DFT results

Compound; Symmetry; Case; Theory; Remark; Result
Ga₂HfN₂V₃; No. 156; -; r²SCAN; -; volume 12.5 Å³ per atom
InIrRhTi; No. 216; -; r²SCAN; -; volume 15.7 Å³ per atom
BaPtSr; No. 107; -; PBEsol; doubtful; mean Fermi velocity 2.900 10⁵ m/s
C₂LiLuO₆; No. 148; [0001] axis strained uniaxially by +2.4%; HSE06+BSE; doubtful; "binding energy of the lowest direct exciton 2.615 eV; energy of the lowest bright exciton 5.373 eV; refractive index at 589 nm with excitons 1.810"